Computed values

Within PBEsol, the (110) surface of MnRhSb in F-43m (8.5 Å film) is found to have a density of states within about 0.2 eV of the Fermi energy of 0.752 states/eV per atom, a spin polarization P close to the Fermi level of -3.19 % and a max. atomic spin moment m_s of 3.862 μB. Within PBEsol, a film, in (100) orientation, of BaPdRhSb2 (about 9 Å thick (on the ordered crystal's own axes)) is found to have a density of states within about 0.2 eV of the Fermi energy of 0.685 states/eV per atom. the P3Tc2 (100) surface in C2/m, #12 (15.3 Å film) was studied in r2SCAN+SOC, where its density of states within about 0.2 eV of the Fermi energy equals 0.397 states/eV per atom. Within r²SCAN, Co2P2Ti in P-3m1, #164 is found to have a density of states within about 0.2 eV of the Fermi energy of 0.668 states/eV per atom. Within WC, the Mg2Rh (110) surface in I4/mmm, #139 (6.7 Å film) is found to have a density of states within about 0.2 eV of the Fermi energy of 0.500 states/eV per atom. A 2D sheet of Hf3Se6Te2V in Pm, #6 (1 layer) was studied in rVV10, where its density of states within about 0.2 eV of the Fermi energy equals 0.441 states/eV per atom, its spin polarization P close to the Fermi level equals 75.99 % and its max. atomic spin moment m_s equals 1.434 μB. Within PBEsol, the Au4Y (110) surface in C2/m, #12 (10.6 Å film) is found to have a density of states within about 0.2 eV of the Fermi energy of 0.394 states/eV per atom. Within r2SCAN+SOC, the La2Y3 (0001) surface in R-3m, #166 (14.5 Å film) is found to have a density of states within about 0.2 eV of the Fermi energy of 1.812 states/eV per atom.